Calculated properties

Ca₂F₃Cl [R3m] was studied in PET-MAD-S 1.6 (machine-learned potential), where its volume equals 16.8 Å³ per atom.